DFT results

O-vacancy defect in a-In-Ga-Zn-O of metal composition In:Ga:Zn = 1:1:2 (atomic), average over samples, Fermi energy at the conduction band bottom, with respect to ½O₂
functional: HSE06 (relaxed in HSE06)
remark: a learned potential made the glass; not checked against measurements
formation energy at the most stable site in charge state +2: 2.47 eV
formation energy at the most stable site in charge state 0: 2.45 eV

ZrGeTe (P4/nmm), r2SCAN structure
functional: LAK
(ρ₀λ)_a, constant mean free path: 22.3 ×10⁻¹⁶ Ω m²
c-axis ρ₀λ figure of merit in the constant-mean-free-path approximation: 169 ×10⁻¹⁶ Ω m²
ρ×λ figure of merit (constant mean free path, from the isotropic average of the conductivity tensor): 31.4 ×10⁻¹⁶ Ω m²

SiIN(CH₃)₂* dissociation to SiN(CH₃)₂* and I* on C54-phase TiSi₂(131) with mixed Si/Ti termination (indexed with a < b < c)
functional: harmonic transition-state theory on r2SCAN+rVV10//rev-vdW-DF2
remark: the same calculation in rev-vdW-DF2 missed its lab check on barriers; a bond is so stretched that an adsorbate may be little more than its pieces; the barrier may be far too high, as the path may not begin at the reactant's lowest pose; the path may not begin at the reactant's pose; the saddle is mainly another motion than the bond's breaking
log10 k_fwd (s⁻¹) at 200 °C: -2.5
log10 k_fwd (s⁻¹) at 300 °C: 0.1
log10 k_fwd (s⁻¹) at 400 °C: 2.0

2H-molybdenum disulfide, tungsten at an interstitial site (Wᵢ), Δμi = 0 for all elements, relative to the elemental phases
functional: r2SCAN+rVV10 with HSE06 band edges
remark: a lower state may be missing; not checked against measurements
defect formation energy at mid-gap: 4.96 eV
ground-state defect charge for EF − EV = Eg/2: 1 e